Relaxed structures from a DFT study of a free-standing 0.4 nm thick (111) film of Ni (Fm-3m); 2 atomic layers

They can include metastable forms, forms that only their symmetry keeps from distorting, and reference structures, such as a clean host or a free molecule. Many lattices were held, and may come from another functional.

A film (2 Ni atoms, net moment 1.4 μB), relaxed in PBEsol:
2
Lattice="2.4478 0 0 1.2239 2.1198 0 0 0 17" pbc="T T F"
Ni 1.224 0.707 7.528
Ni 0 0 9.472
